Crystal, Case, Method, Remark, Initial-state O 1s core-level shift (CLS) from the mean O binding energy in the defect-free film [eV], Change in the atom's initial-state O 1s binding energy on introducing the defect [eV]
amorphous In-Ga oxide (In:Ga = 2:1), "O atom (bonded to 3 In; 3.75 Å from the defect) at interstitial H (charge -1; as a hydroxyl; nearest metals Ga at 2.4 Å, In at 2.5 Å, In at 2.7 Å, In at 2.9 Å and In at 3.0 Å)", r²SCAN, "not checked against measurements; a learned potential made the glass; the structure isn't a minimum in HSE06; it may ionize in a larger cell; metals trap two of the electrons, and in HSE06 such forms are almost never as stable as charge +1; without the cell's charged background, about 0.2 eV higher per unit of positive charge; with the core hole its sign may differ", -0.58, -0.28
amorphous indium gallium oxide with an atomic In:Ga ratio of 1:2, "O atom (bonded to 2 In and 1 Ga; 3.76 Å from the defect) at interstitial H (charge +1; as a hydroxyl; nearest metals Ga at 2.4 Å, In at 2.6 Å, Ga at 3.1 Å, Ga at 3.2 Å and In at 3.2 Å)", r²SCAN, "not checked against measurements; a learned potential made the glass; includes a lasting rearrangement of the glass; without the cell's charged background, about 0.2 eV higher per unit of positive charge; with the core hole its sign may differ", -0.05, 0.00
amorphous gallium zinc oxide with an atomic Ga:Zn ratio of 2:1, "O atom (bonded to 3 Ga; 3.93 Å from the defect) at an O vacancy (charge +2; the missing O was bonded to 3 Ga; nearest metals Ga at 2.1 Å, Ga at 2.1 Å, Ga at 2.6 Å, Ga at 2.8 Å and Zn at 2.9 Å)", r²SCAN, "not checked against measurements; a learned potential made the glass; without the cell's charged background, about 0.2 eV higher per unit of positive charge; with the core hole its sign may differ", 1.03, 0.69
amorphous oxide with a metal composition of In:Ga:Zn = 2:1:3, "O atom (bonded to 1 Ga and 2 Zn; 2.86 Å from the defect) at an O vacancy holding two H (charge 0; as two H on metals; the missing O was bonded to 1 Ga and 3 Zn; nearest metals Zn at 1.9 Å, Zn at 2.0 Å, Zn at 2.5 Å, Ga at 3.2 Å and Zn at 3.3 Å)", r²SCAN, not checked against measurements; a learned potential made the glass; with the core hole its sign may differ, 0.01, 0.16